DFT results

At the DD-RSH-CAM level, Pd(Al) in ordered In0.5Al0.5P in P-4m2 shows a zero-phonon transition energy for electron capture by the q = 0 defect of 1.55 eV, a relaxation energy for electron capture in charge state 0 of 0.18 eV, a mean phonon energy ħω for electron capture at q = 0 of 36 meV, a classical barrier for electron capture by multiphonon emission at a center of charge 0 of 2.59 eV, a PL band maximum ħω_max for radiative capture of a CBM electron in charge state 0 of 1.37 eV and an emission FWHM at 300 K for electron capture in charge state 0 of 0.24 eV.